Simulation summary

At the HSE06 hybrid DFT level, BaLa3MgAlO8 (Pmc21) shows a calculated band gap Eg of 4.4 eV.
According to r2SCAN meta-GGA, Li5YO4 (P2/m) has a calculated band gap Eg of 4.9 eV.